Simulation summary

| crystal | symmetry | method | result |
|---|---|---|---|
| AlIn$_3$Te$_8$ | Cm | r2SCAN+D3(BJ) | density 6.063 g/cm³; mean distance to the nearest neighbour 2.791 Å; lattice constant a 24.44 Å; lattice constant b 4.140 Å; lattice constant c 7.736 Å; β of the conventional cell 103.0 ° |
| MoNi | Pmma | r2SCAN meta-GGA | density 9.938 g/cm³; mean distance to the nearest neighbour 2.584 Å; lattice constant a 4.255 Å; lattice constant b 2.609 Å; lattice constant c 4.655 Å; mean distance from the Ni site to its 12 nearest neighbours 2.626 Å |